[r2SCAN+rVV10] cubic ZnS(110)/Sb2S3(100) junction: separation work = 0.293 J/m2, shortest interatomic distance across the interface = 2.50 Å, interface dipole potential = 0.701 eV
[HSE06+SOC] In0.1875Ga0.8125As0.0625Sb0.9375/In0.4375Al0.5625As0.5625Sb0.4375 on GaSb(001): electron barrier from In0.1875Ga0.8125As0.0625Sb0.9375 into In0.4375Al0.5625As0.5625Sb0.4375 = 0.134 eV, hole barrier from In0.1875Ga0.8125As0.0625Sb0.9375 into In0.4375Al0.5625As0.5625Sb0.4375 = 0.568 eV, calculated energy gap of In0.1875Ga0.8125As0.0625Sb0.9375 = 0.380 eV, calculated energy gap of In0.4375Al0.5625As0.5625Sb0.4375 = 1.08 eV
[DFT (r2SCAN)] CaBe2Ge2-type YIr2Si2: mass per unit volume = 10.61 g/cm³, signed distance to the hull of all other phases (positive above) = 28 meV per atom, cohesive energy per atom = 6.69 eV/atom, density of states at the Fermi level = 0.44 per eV per atom
[r2SCAN+rVV10] hexagonal MoS2(0001)/PbF2(111) junction: separation work = 0.301 J/m2, shortest interatomic distance across the interface = 3.01 Å, interface dipole potential = -0.0834 eV